DFT results

Compound	Case	Theory	Remark	q for E_VBM ≤ E_F ≤ E_CBM in a-InGa3Zn2O8 [e]
Al on Ga's site with added H near the interface of amorphous HfO2 on amorphous InGa3Zn2O8	3.0 Å into the amorphous InGa3Zn2O8 from interface 1	r²SCAN	one site in one model; shallow levels aren't counted	1
interstitial H near the a-Al2O3/a-InGa3Zn2O8 interface	0.1 Å from interface 2 in a-InGa3Zn2O8, bonded to 1 O for q = +1 and to 1 Ga + 1 In for q = -1	HISS	one site in one model; shallow levels aren't counted; includes a wider rearrangement of the stack	1